Simulation summary

A neutral Te vacancy (site 2 of 2) in HgZnTe2 [C222] (24-atom cell, from the pure elements) was studied in PET-OMAD-S (machine-learned potential), where its formation energy equals 1.83 eV.
Within mBEEF, a neutral Sr interstitial in SrAlNbO5 [C2/c] (32-atom cell, from the pure elements) (remark: doubtful: it includes the strain energy of another functional's geometry) is found to have a formation energy of 1.61 eV.